With DFT (PBEsol), we obtain for Zn3Sb2 (trizinc diantimonide) [P-3m1, no. 164] a V/N of 21.5 Å³ per atom. With N12-SX, we obtain for Sn2MnTe4 [C2/m, no. 12] (FM configuration) a largest on-site spin moment of 3.819 Bohr magnetons. With SCAN, we obtain for ZrGeO4 [C2/m] a mh* (harmonic average over directions) of 2.445 mₑ. Calculations on Ga2AsBi [I-42d, no. 122] (under an applied pressure of 3 GPa) with HSE06 hybrid DFT yield a calculated min. direct gap of 0.272 eV.